DFT results

According to r2SCAN meta-GGA, V4CrRu (Cmmm) has a quadrupole coupling size (Ru) of 12.8 MHz and a highest NQR line (Ru) of 3.38 MHz. At the r2SCAN+rVV10 level, CaLa2MgO (P4/mmm) shows a quadrupole coupling size (La) of 54.9 MHz, a highest NQR line (La) of 11.6 MHz, a field gradient Vzz (Mg) of 0.49 ×10²¹ V/m², a field gradient's asymmetry (Mg) of 0.00, a quadrupole coupling size (Mg) of 2.38 MHz and a highest NQR line (Mg) of 0.713 MHz. At the r2SCAN meta-GGA level, TiCuP2 (P4/nmm) shows a quadrupole coupling size (Cu) of 5.51 MHz and a highest NQR line (Cu) of 2.75 MHz. At the r2SCAN+rVV10 level, C11H14ClN3O3S (P-1) shows a quadrupole coupling size (Cl) of 5.90 MHz and a highest NQR line (Cl) of 3.22 MHz. At the r2SCAN meta-GGA level, Sr8MgCu2 (C2/m) shows a quadrupole coupling size (Cu) of 3.92 MHz and a highest NQR line (Cu) of 2.16 MHz. At the r2SCAN+U+rVV10 level, CsCu2PtCl8 (R-3) shows a quadrupole coupling size (Cu) of 47.2 MHz and a highest NQR line (Cu) of 23.6 MHz. At the r2SCAN meta-GGA level, NbNi9Cu2 (P4/mmm) shows a quadrupole coupling size (Cu) of 1.23 MHz and a highest NQR line (Cu) of 0.615 MHz. At the r2SCAN meta-GGA level, Ba4Zn3In (I4/mmm) shows a quadrupole coupling size (In) of 13.5 MHz and a highest NQR line (In) of 2.26 MHz. At the r2SCAN meta-GGA level, CaPd2Al3 (Cmcm) shows a quadrupole coupling size (Pd) of 104 MHz and a highest NQR line (Pd) of 31.0 MHz. At the r2SCAN meta-GGA level, HfTi4Mn (C2/m) shows a quadrupole coupling size (Mn) of 22.4 MHz and a highest NQR line (Mn) of 6.34 MHz. According to r2SCAN+rVV10, GaSbTe2 (R-3m) has a quadrupole coupling size (Sb) of 11.3 MHz, a highest NQR line (Sb) of 3.39 MHz, a field gradient Vzz (Te) of 0.74 ×10²¹ V/m² and a field gradient's asymmetry (Te) of 0.00. At the r2SCAN meta-GGA level, Ca2GdO3 (P-3m1) shows a quadrupole coupling size (Gd) of 109 MHz and a highest NQR line (Gd) of 54.8 MHz. At the r2SCAN meta-GGA level, olivine-type NaTbGeO4 shows a quadrupole coupling size (Ge) of 29.1 MHz and a highest NQR line (Ge) of 4.44 MHz. According to r2SCAN+U, tetragonal KMnF3 (I4/mcm) has a quadrupole coupling size (Mn) of 1.97 MHz and a highest NQR line (Mn) of 0.592 MHz. At the r2SCAN+rVV10 level, MnRuSb6 (C2/m) shows a quadrupole coupling size (Ru) of 14.2 MHz and a highest NQR line (Ru) of 3.90 MHz. According to r2SCAN meta-GGA, LaIr12B6 (R-3m) has a quadrupole coupling size (B) of 0.519 MHz and a highest NQR line (B) of 0.290 MHz. According to r2SCAN meta-GGA, LaCo2Ga9 (P6/mmm) has a quadrupole coupling size (Co) of 19.6 MHz and a highest NQR line (Co) of 4.20 MHz. At the r2SCAN meta-GGA level, LaMgSn6 (P4/mmm) shows a quadrupole coupling size (Mg) of 2.42 MHz and a highest NQR line (Mg) of 0.725 MHz. At the r2SCAN+rVV10 level, C9H4BrNS3 (C2/c) shows a quadrupole coupling size (Br) of 599 MHz and a highest NQR line (Br) of 300 MHz. According to r2SCAN meta-GGA, TiNbPd (P4/nmm) has a quadrupole coupling size (Nb) of 41.0 MHz, a highest NQR line (Nb) of 6.83 MHz, a field gradient Vzz (Pd) of -6.01 ×10²¹ V/m², a field gradient's asymmetry (Pd) of 0.00, a quadrupole coupling size (Pd) of 95.8 MHz and a highest NQR line (Pd) of 28.7 MHz. At the r2SCAN+rVV10 level, C16H18OS (P-1) shows a quadrupole coupling size (S) of 30.9 MHz and a highest NQR line (S) of 17.8 MHz. At the r2SCAN meta-GGA level, Sc3CrAl3Si2 (P-62m) shows a quadrupole coupling size (Cr) of 9.66 MHz, a highest NQR line (Cr) of 4.84 MHz, a field gradient Vzz (Al) of -2.00 ×10²¹ V/m², a field gradient's asymmetry (Al) of 0.73, a quadrupole coupling size (Al) of 7.07 MHz and a highest NQR line (Al) of 1.96 MHz. According to r2SCAN meta-GGA, LaMgPd2Ga (I-4m2) has a quadrupole coupling size (Mg) of 0.334 MHz, a highest NQR line (Mg) of 0.100 MHz, a field gradient Vzz (Pd) of 8.11 ×10²¹ V/m², a field gradient's asymmetry (Pd) of 0.70, a quadrupole coupling size (Pd) of 129 MHz and a highest NQR line (Pd) of 36.0 MHz. At the r2SCAN meta-GGA level, Nb3CuN (Cmcm) shows a quadrupole coupling size (N) of 0.536 MHz and a highest NQR line (N) of 0.453 MHz. According to r2SCAN meta-GGA, Hf2TiS4 (C2/m) has a quadrupole coupling size (Ti) of 16.5 MHz and a highest NQR line (Ti) of 3.29 MHz. According to r2SCAN meta-GGA, Sc3Pd2PtIn3 (P-62m) has a quadrupole coupling size (Pd) of 237 MHz, a highest NQR line (Pd) of 71.1 MHz, a field gradient Vzz (In) of 9.06 ×10²¹ V/m², a field gradient's asymmetry (In) of 0.41, a quadrupole coupling size (In) of 169 MHz and a highest NQR line (In) of 27.8 MHz. At the r2SCAN meta-GGA level, V6AlSb (Amm2) shows a quadrupole coupling size (Sb) of 31.1 MHz and a highest NQR line (Sb) of 9.31 MHz. According to r2SCAN meta-GGA, TiTaNiPd (P4mm) has a quadrupole coupling size (Ta) of 900 MHz, a highest NQR line (Ta) of 193 MHz, a field gradient Vzz (Ni) of -4.86 ×10²¹ V/m², a field gradient's asymmetry (Ni) of 0.00, a quadrupole coupling size (Ni) of 19.1 MHz and a highest NQR line (Ni) of 9.53 MHz. At the r2SCAN meta-GGA level, Sr3Au4Al4 (I-43m) shows a quadrupole coupling size (Al) of 2.19 MHz and a highest NQR line (Al) of 0.656 MHz. According to r2SCAN meta-GGA, Sr2La2MgRuO8 (P4/mmm) has a quadrupole coupling size (La) of 30.8 MHz, a highest NQR line (La) of 6.61 MHz, a field gradient Vzz (Mg) of 2.96 ×10²¹ V/m², a field gradient's asymmetry (Mg) of 0.11, a quadrupole coupling size (Mg) of 14.2 MHz and a highest NQR line (Mg) of 4.26 MHz. According to r2SCAN meta-GGA, LaNbPO (P4/nmm) has a quadrupole coupling size (O) of 0.670 MHz and a highest NQR line (O) of 0.201 MHz. At the r2SCAN meta-GGA level, Ni2Pt5Cu2 (C2/m) shows a quadrupole coupling size (Cu) of 5.78 MHz and a highest NQR line (Cu) of 2.99 MHz.